Computed values

* free-standing 2H-MoS₂ ML with Ni at one Mo site and an H atom adsorbed beside it: HSE06 (remark: the spin is unsure; may be a broken-symmetry spin state; such sites, shapes and spins missed their lab check) net spin magnetic moment (q = +1) 0.0 μ_B
* gaseous SbHCl2, name: dichlorohydridoantimony: binary-encounter-Bethe (BEB) theory on G0W0 levels//ωB97X-D3(BJ) (remark: not checked against measurements) electron energy at the peak of the ionisation cross section 62 eV
* α-Al₂O₃, (Cl_O–Hf_Al) defect complex, charge +1, spin 1/2, about C1 symmetry, nucleus: Al with 5 O at 1.77 to 2.04 Å and 1 Cl at 2.13 Å, 4.06 Å from the atom with the most spin: HSE06 (remark: the isotropic part lacks core polarization) principal ²⁷Al hyperfine coupling of smallest magnitude 44.4 MHz, ²⁷Al principal hyperfine constant Aii (middle in magnitude) 44.6 MHz, largest-magnitude principal value of the ²⁷Al hyperfine tensor 51.5 MHz
* initially bare tetragonal SrTiO3(001), SrO-ended, after replacing 9.9 O per nm² by S, reaction O(surface) + H2S(g) → S(surface) + H2O(g), 1.21 nm² cell: rev-vdW-DF2//r2SCAN+rVV10 (remark: not checked against measurements; the slab may be too thin; this coverage is unstable against its neighbours, or a lower structure was missed) mean energy change of the reaction on going from zero to this coverage 0.15 eV, mean energy of reaction for raising the coverage from 7.4 per nm² to this value 1.19 eV
* GaN(0001) with NH₂ (θ = 0.75) and NH₃ (θ = 0.25) coadsorbed on separate surface Ga atoms, etch step *Ga + *NH2 + HI(g) → *Ga-I + NH3(g) (HI turning NH2 into NH3), 1.05 nm² cell: ωB97M-V//r2SCAN+rVV10 (remark: not checked against measurements; a higher saddle may lie on the way; the polar slab has an unscreened field; the saddle covers only a later part of the step; the saddle covers only part of the step; the saddle may be that of another motion) backward barrier from the adsorbed product state 0.83 eV
* gas-phase insertion TS for CuI + SiF₂ → Cu(SiF₂I), singlet path: ωB97X-D3(BJ) imaginary frequency magnitude 78 1/cm, Hirshfeld group charge Q of the atoms originating from the first reactant 0.18 e
* rutile (O₂Ti), Ag_Ti defect, charge -2, spin 1/2, about C2h symmetry, nucleus: Ti with 6 O at 1.87 to 2.05 Å, 3.49 Å from the atom with the most spin, mean of 2 alike: r2SCAN on HSE06 geometries (remark: hardly checked against measurements for such a metal; in a test radical the isotropic part was over 25% off the all-electron value) A_iso(⁴⁷Ti) -0.40 MHz, ⁴⁷Ti anisotropic hyperfine coupling b (A∥ = a + 2b) -0.46 MHz
* Os2Al3 (I4/mmm), free-standing 0.47 nm diameter [100] nanowire, 4 atoms per repeat, as Al2Os2: PBEsol on rescaled r2SCAN geometries (remark: the relaxation wasn't fully converged) maximum atomic magnetic moment 0.58 μ_B, lowest site magnetic moment (largest moment taken as positive) -0.02 μ_B, net total of the atom-resolved magnetic moments (4-atom cell) 1.12 μ_B
* the gas-phase protolysis MnCp2 + HBr → MnCpBr + CpH: PBE0-D3(BJ)//ωB97X-D3(BJ) (remark: the same calculation in ωB97M-V missed its lab check on activation energies; a ground state's spin is unsure) activation enthalpy at 298 K (from separated reactants, sextet path) -2.8 kJ/mol
* a-InGaZnO (In:Ga:Zn = 3:1:2), O atom (bonded to 2 In, 1 Ga and 1 Zn; 2.71 Å from the defect) at an O vacancy with one H 2.3 Å away (charge -1; as H on metal; the missing O was bonded to 3 In and 1 Ga; the metals nearest to the vacant site are Ga at 1.8 Å, In at 2.1 Å, In at 2.3 Å, In at 2.7 Å and Zn at 3.0 Å): r²SCAN (remark: not checked against measurements; a learned potential made the glass; the structure isn't a minimum in HSE06; it may ionize in a larger cell; metals trap two of the electrons, and in HSE06 such forms are almost never as stable as charge +1; without the cell's charged background, about 0.2 eV higher per unit of positive charge; with the core hole its sign may differ) ΔEB(O 1s, initial state) with respect to the pristine-film O average -0.31 eV, initial-state oxygen 1s core-electron binding energy minus that of the same atom without the defect 0.14 eV
* interfacial Al at coincident Ru(0001)/w-AlN(0001̄) (N-terminated), substituting on the most compressed Ru site, one solute atom per 0.76 nm², matched at 4:3 surface cells, rotated by 30°, AlN strained by 0.5% and 0.5%: r²SCAN (remark: not checked against measurements; an idealized interface, with no sites tried inside the AlN) segregation energy from substitutional solution in bulk ruthenium (negative when the solute is bound) 0.28 eV
* reaction Rh(hfac)(CO)₂* → Rh(CF₃C(O)CC(CF₃)O)(CO)₂* + H* on Rh(111) precovered with 11.4 Al per nm², 1.57 nm² cell, hfac: hexafluoroacetylacetonate: harmonic transition-state theory on r2SCAN+rVV10//rev-vdW-DF2 (remark: the same calculation in rev-vdW-DF2 missed its lab check on clean surfaces' barriers; the layer has a lower arrangement that the search missed; the surface itself rearranges; the layer rearranges into a higher form than its reference, and a lower one may exist; the search may have missed a lower arrangement of the layer; the slab's lower magnetic state isn't used; may be too fast, as any rise to the separated fragments isn't counted) log10 of the reaction probability per incident gas molecule at 300 °C 0.0